At the r2SCAN+rVV10 level, the etch step (*Ge)GeCl3 + *Ge-Cl → *Ge-*Ge + GeCl4(g), where the two that stay were already bonded before the step (GeCl4 leaving, with a neighbour's Cl; once the site has reacted with 2 HCl) on Ge(100)-(2×1), with one Cl on each dimer atom (1.28 nm² cell) (remark: includes the strain of a crowded layer) shows a zero-point-energy contribution to the activation barrier of -0.03 eV and a ΔZPE of reaction with the products at infinite separation of -0.04 eV.
According to GGA-PBEsol, a 2-atom Ti cluster on TiN(111) terminated by a complete NH layer at the positions of the next N layer (lowest-energy motif found, surface reactions not excluded) (remark: the same calculation in r2SCAN+rVV10 missed its lab check; it reacts with the surface, and a lower structure may well be missing; an idealized termination) has an average adatom–adatom binding energy per atom of the cluster, isolated-adatom reference (positive = attractive) of 1.04 eV, an E_form per atom (vs. bulk metal) of -0.81 eV and a cohesive energy per atom of the adsorbed cluster, including its bonding to the surface, vs. free atoms (positive = bound) of 6.63 eV.
According to BEEF-vdW on rescaled rev-vdW-DF2 geometries, Cu(111) with one top-layer Cu atom replaced by Ta (remark: the same calculation in rev-vdW-DF2 missed its lab check on pure metals) has an E_sub (Ta replacing Cu, solid Ta and Cu as references) of 1.85 eV and an energy of segregation from the corresponding site 4.1 Å deep to this site (negative if favorable) of 0.59 eV.
According to r2SCAN+rVV10, polar orthorhombic (Pca21) HfO2 with Sn on 6.25% of the cation sites ((001) film at -2% biaxial strain, one quasi-random Hf30Sn2O64 cell) has a CN_eff(Sn) of 6.7, an average first-shell bond length of Sn of 2.105 Å, a CN_eff(Hf) of 6.8, an average first-shell bond length of Hf of 2.116 Å, a CN_eff(O) of 3.4 and an average first-shell bond length of O of 2.113 Å.